r²SCAN run on a regular Si-O bond near the interface of amorphous SiO2 on amorphous InGaZnO4 (model 2), 0.8 Å into the amorphous SiO2 from interface 2, total charge 0, reaction: Si-O + H2O → Si-OH + H-O (remark: one path at one site in one model; an end point may not be fully relaxed; the path dips below its end; not checked against measurements) finished: final-state energy relative to the isolated neutral site and gas-phase H2O = 0.64 eV
HISS run on a regular As-As bond near the interface of Al2O3 on As-terminated In0.5Ga0.5As(001), 1.2 Å into the In0.5Ga0.5As from interface 2, the lower As-terminated (001) face of In0.5Ga0.5As against Al2O3, total charge 0, reaction: As-As + H2O → As-OH + H-As (remark: one path at one site in one model; an end point may not be fully relaxed; the end is hardly a minimum; not checked against measurements) finished: final-state energy relative to the isolated neutral site and gas-phase H2O = 0.62 eV